* a-Rh20Si80, rapidly cooled from the melt, vibrations excluded: PBEsol + Kubo-Greenwood (remark: the same calculation in r2SCAN missed its lab check on glasses; such Si-rich glasses come out far too low; a learned potential made the glass) residual resistivity 265 μΩ·cm
* Os2Al3 (space group I4/mmm, no. 139), orientation-averaged, single crystal, diffuse surface scattering (p = 0): RPBE + a Boltzmann size-effect model (remark: not checked against measurements; its bulk resistivity comes from a calculation that missed its lab check) electrical resistivity as a 5 nm thin film at 295 K 47.8 μΩ·cm, electrical resistivity as a 10 nm thin film at 295 K 36.3 μΩ·cm, electrical resistivity as a 20 nm thin film at 295 K 30.2 μΩ·cm, electrical resistivity as a 50 nm thin film at 295 K 26.6 μΩ·cm
* the reaction RhCl(PF3)* → RhCl* + PF3* on Rh(111) precovered with 4.0 I per nm², 1.01 nm² cell: harmonic transition-state theory on rev-vdW-DF2 (remark: this method missed its lab check on clean surfaces' barriers; the barrier may be too high, as the path starts above the reactants' lowest state) log10(k_1/s⁻¹), forward step, T = 200 °C 0.2, log10(k_1/s⁻¹), forward step, T = 300 °C 2.3, log10(k_1/s⁻¹), forward step, T = 400 °C 3.7, log10 of the reverse rate constant in s⁻¹ at 300 °C, per site at unit coverages 0.9
* zinc-blende boron nitride, copper substitutional on boron, net charge -2 e: r2SCAN meta-GGA N Bader charge (mean of 4 atoms, 1.8 Å from defect centre) -2.20 e, B Bader charge (mean of 12 atoms, 2.6 Å from defect centre) 2.23 e
* bare Co(0001), reaction CoCp2 → Co(C5H5)* + C5H5* (CoCp2 = bis(cyclopentadienyl)cobalt) at a full inhibitor layer of aniline (bound by aniline → C6H6N* + ½ H2; 2.0 per nm²), less one molecule per cell,, 1.47 nm² cell, gas at 10 Pa: transition-state theory on rev-vdW-DF2//r2SCAN+rVV10 (remark: not checked against measurements; from a constrained structure, not a true saddle; with estimated vibrations) base-10 logarithm of the per-site net rate in s⁻¹ at 150 °C, assuming no competing reactions 2.6, base-10 logarithm of the per-site net rate in s⁻¹ at 250 °C, assuming no competing reactions 1.9, base-10 logarithm of the per-site net rate in s⁻¹ at 350 °C, assuming no competing reactions 1.3
* dimer-reconstructed Si(100)-(2×1) surface with each dimer atom capped by one H, etch step (*Si)2(*SiH)SiH + H2O2(g) → (*Si)2SiH(OH) + *SiH(OH) (H2O2 breaking the Si-Si dimer bond), in-plane supercell area: 1.18 nm2: RPBE//r2SCAN+rVV10 (remark: r2SCAN+rVV10 missed its lab check on barriers; a higher saddle may lie on the way; a lower path may exist; other bonds change too; the etchant has already bound at the start; the saddle may be that of another motion) forward activation barrier from an intermediate state 1.78 eV, transition-state energy relative to the separated reactants 0.99 eV
* the gas-phase dissociative electron attachment e⁻ + OsO3F2 → OsO2F2⁻ + O: B2GP-PLYP-D3(BJ)//ωB97X-D3(BJ) (remark: not checked against measurements) thermochemical threshold at 0 K 1.08 eV
* wurtzite Al0.67Sc0.33N with 8.33% Y on the cation sublattice, (0001) film, biaxial strain ε = 0%, one quasi-random cation arrangement in an Al28Sc16Y4N48 cell: r2SCAN meta-GGA (remark: the same calculation in r2SCAN+rVV10 missed its lab check) high-frequency dielectric constant perpendicular to the c axis 5.19, ε∞ (E ∥ c) 5.38
* TaH2 + F⁺ + 2e⁻ channel in the electron ionization of gas-phase TaH2F: B2GP-PLYP-D3(BJ)//ωB97X-D3(BJ) (remark: not checked against measurements; a ground state's spin is unsure) thermochemical threshold at 0 K 24.29 eV
* vacancy of Se beside a vacancy of Se in free-standing monolayer PdSe2 (pentagonal): HSE06 hybrid DFT (remark: may be a broken-symmetry spin state; such sites, shapes and spins missed their lab check) net spin polarization N_↑ − N_↓ in the 0 charge state 0.0 μ_B, net spin polarization N_↑ − N_↓ in the -1 charge state 1 μ_B, net spin polarization N_↑ − N_↓ in the -2 charge state 0.0 μ_B
* homogeneous gas-phase silylation step HfF4 + SiH4 → Hf(SiH3)F3 + HF: transition-state theory with Eckart tunneling on PBE0-D3(BJ)//ωB97X-D3(BJ) (remark: not checked against measurements) log10 k_HPL at 100 °C (k in cm³/molecule/s) -38.0, log10 k_HPL at 200 °C (k in cm³/molecule/s) -32.4, log10 k_HPL at 300 °C (k in cm³/molecule/s) -28.8, log10 k_HPL at 400 °C (k in cm³/molecule/s) -26.2
* SiClI2 on the Si/Ti-terminated (0001) surface of Ti5Si3: RPBE//rev-vdW-DF2 (remark: the same calculation in rev-vdW-DF2 missed its lab check; the program warned about an electronic state; some starts fell apart, so it may be short-lived) E_form using HCl, SiH4, HI and H2 gases as references -3.76 eV
* Li–B pair (neutral atoms, isolated), state: lowest found, energy reference: free atoms: scalar-relativistic ωB97M-V (remark: not checked against measurements) two-body interaction energy at 0.25 Å separation 306.2 eV, two-body interaction energy at 0.3 Å separation 211.5 eV, two-body interaction energy at 0.35 Å separation 149.5 eV, two-body interaction energy at 0.4 Å separation 107.8 eV, two-body interaction energy at 0.45 Å separation 79.22 eV, two-body interaction energy at 0.5 Å separation 59.39 eV
* non-crystalline HfO2 with 6.7 surface OH groups per square nanometer, H2O adsorbed on a full inhibitor layer of (diethylamino)trimethylsilane (bound by SiMe3(NEt2) + H* → SiC3H9* + C4H11N; 2.5 per nm²), 1.19 nm² supercell, gas pressure 10 Pa: transition-state theory on HSE06-D3(BJ)//r2SCAN+rVV10 (remark: r2SCAN+rVV10 missed its lab check on layers' densities and losses; one patch of a glass that a learned potential made) log10 of the equilibrium site occupancy (fraction of sites) by the intact molecule at 250 °C, neglecting reactions -4.6
* the gas-phase dissociation TiF3(NMe2)⁻ → TiF2(NMe2)⁻ + F: ωB97M-V//ωB97X-D3(BJ) (remark: not checked against measurements; a ground state's spin is unsure) ΔE of dissociation at 0 K 6.45 eV
* reaction Ti(CH3CH(CH3)O)4(g) + Si2H6(g) → TiSi2(s) + 4 CH3C(CH3)O(g) + 5 H2(g): ωB97M-V with measured sublimation enthalpies and rev-vdW-DF2's formation energy of the solid (remark: this method missed its lab check) Δ_rH(298 K) 3.83 eV
* gaseous antimony triiodide (SbI3), Sb atom (bonded to 3 I), molecule in vacuo: HSE06 ΔSCF on r2SCAN+rVV10 geometries (remark: its lab check passed, but lacked some of these elements; its calibration, in a metal, may not carry over) E_B(Sb 3d5/2) (E_vac = 0, calibrated to one experimental line) 536.68 eV
* the aqueous oxidation of the Si-Ge bond of Si(GeH3)2(OH)-GeH3 (a cluster model of SiGe) by H2O2, 3 further explicit waters, etchant at 1 mol/L, multistep oxidation: B3LYP-D4/C-PCM (remark: this method missed its lab check; ωB97M-V's barriers for Ge and SiGe are far above those from measured etch rates) Gibbs free energy rise ΔG (25 °C, between the two barrier-defining points of ωB97M-V) 81.6 kJ mol⁻¹
* tetragonal GeO2, substitutional hafnium on the germanium site (HfGe), zero net charge: r2SCAN meta-GGA Hf off-centering distance d_off 0.00 angstrom
* gas-phase ion-pair formation e⁻ + SiMe2(NH2)2 → SiMe(NH2)2⁺ + CH3⁻ + e⁻: B2GP-PLYP-D3(BJ)//ωB97X-D3(BJ) (remark: not checked against measurements) thermochemical threshold at 0 K 9.29 eV
* Cu2O(100) with a bridging OH density of 5.6 nm⁻², as a model of the native oxide on Cu, reaction O-H* + Ru(tmm)(CO)3 → O-Ru(CO)3(tmm·H)* (Ru(tmm)(CO)3 = tricarbonyl(trimethylenemethane)ruthenium) at a full inhibitor layer of acetylacetone (enol) (bound by Hacac + OH* → C5H7O2* + H2O; 2.8 per nm²), 1.43 nm² periodic slab model: HSE06-D3(BJ)//r2SCAN+rVV10 (remark: not checked against measurements) reaction energy with the products still adsorbed, referenced to the separated reactants 2.25 eV
* beta-Si3N4, substitutional magnesium on the silicon site complexed with a nitrogen-site vacancy (MgSi–VN), charge-state-specific ground-state geometry: r2SCAN meta-GGA (remark: not checked against measurements) trace of the relaxation volume tensor for q = +1, E_F at the VBM 10.7 Å^3, relaxation volume in charge state +1 with the Fermi level at the conduction band minimum 13.0 Å^3, dΔE_f/dε for (001) in-plane biaxial strain (positive in tension), q = +1, ε_F = 0 at the VBM -322 meV/%, strain derivative of the defect formation energy for uniaxial stress along [100] (tensile strain positive), charge state +1, E_F at the VBM, minimum over defect orientations -127 meV/%, maximum strain derivative of the defect formation energy over orientations, uniaxial tension along [100], charge state +1, Fermi level at the VBM -31 meV/%
* NiSi2 (space group Fm-3m, no. 225), slip along [100] on the (001) plane, d = 1.35 Å between the atomic planes on either side of the cut: PBEsol on r2SCAN geometries (remark: not checked against measurements) unstable stacking fault energy γ_usf with relaxation only normal to the slip plane 1591 mJ/m²
* gas-phase protolysis WH2Cp2 + N2H4 → WH(NH2NH)Cp2 + H2: PBE0-D3(BJ)//ωB97X-D3(BJ) (remark: the same calculation in ωB97M-V missed its lab check on transition metals' reaction enthalpies) ΔH_rxn at 298 K 44.9 kJ mol⁻¹
* aqueous-phase ring-opening Si–O cleavage by H3PO4 at the Si(OH)2-O linkage of Si(OH)2O(SiH2O)2 (a cluster model of strained SiO2), plus 3 explicit H2O, etchant conc. 1 M, proceeding associatively: ωB97M-V/SMD//B3LYP-D4 (remark: this method missed its lab check) ΔG‡ component at 25 °C from the electronic energy in vacuum -24.5 kJ mol⁻¹, implicit-solvent correction to the activation free energy at 25 °C 39.2 kJ mol⁻¹, zero-point component ΔE_ZPE of the Gibbs activation energy at 25 °C 2.9 kJ mol⁻¹, thermal enthalpy correction to ΔG‡ (excluding ZPE) at 25 °C -5.6 kJ mol⁻¹, activation entropy term −TΔS‡ at 25 °C 67.8 kJ mol⁻¹
* gaseous N2H, name: diazenyl radical: PBE0-D3(BJ)//ωB97X-D3(BJ) (remark: not checked against measurements) vertical photodetachment energy of the anion (loosely associated fragments) 0.64 eV
* Lu adatom on Al-terminated L12 Al3Lu(110), lowest-energy termination, no surface reconstruction: DFT (PBEsol) (remark: the same calculation in r2SCAN missed its lab check on pure metals' adatoms; its lowest form is Lu on Al's site plus Al adatom; a lower path may exist; this ideal face wouldn't be stable in equilibrium) migration barrier parallel to [001] 0.94 eV, total activation energy of diffusion (E_form + E_mig) in the [001] direction, stoichiometric crystal at 300 °C 1.79 eV, TS energy along [001] relative to the unreconstructed defect 0.91 eV
* cubic zinc-blende Al0.67Sc0.33N with 2.08% of the cations substituted by La, zero external stress, random alloy modelled by one Al31Sc16LaN48 SQS: r2SCAN meta-GGA (remark: not checked against measurements) relative energy with respect to the wurtzite phase 112.1 meV per formula unit
* Al2O3, recoil event initiated on the aluminum sublattice, corundum structure, PKA coordinated by 6 O, 190-atom supercell at 0 K, recoil direction [0.05 0.95 -1 -0.04], 38° from the direction to a bonded neighbor, impact parameter 0.8 Å with the O atom 4.3 Å ahead, single trajectory, PKA energy 17.2 eV: r2SCAN molecular dynamics PKA displacement at t = 4.12 fs 0.45 angstrom, PKA displacement at t = 5.21 fs 0.56 angstrom, PKA displacement at t = 7.58 fs 0.77 angstrom, PKA displacement at t = 11.85 fs 1.09 angstrom, PKA displacement at t = 17.23 fs 1.41 angstrom, PKA displacement at t = 24.11 fs 1.72 angstrom
* TiB2 (space group P6/mmm, no. 191), nickel hopping between interstitial positions: r2SCAN meta-GGA QTAIM (Bader) net atomic charge of Ni at the saddle point -0.48 e, transition-state nickel magnetic moment 0.0 μ_B, transition-state relaxation volume 16.0 Å^3, shortest Ni-Ti interatomic distance at the saddle point 1.95 angstrom, shortest Ni-B interatomic distance at the saddle point 1.95 angstrom
* hydrogen-passivated Si0.5Ge0.5(100)-(2×1) surface with a single H on every dimer atom, reaction Si-H* + Ge2H6 → Si-GeH2(GeH3)* + H2, 1.22 nm² periodic slab model: HSE06-D3(BJ)//r2SCAN+rVV10 (remark: r2SCAN+rVV10 missed its lab check on barriers; one random arrangement of the alloy) reaction barrier from the adsorbed state 2.15 eV, transition-state energy relative to the separated reactants 1.59 eV
* CuAu-ordered GaAlAs2 (space group P-4m2), Ba on Ga's site, an ordered alloy, with the pure elements as reservoirs: r2SCAN with HSE06 band edges (remark: not converged with the cell's size; not checked against measurements) defect formation energy at mid-gap 1.35 eV, equilibrium charge state for a mid-gap Fermi level -1 e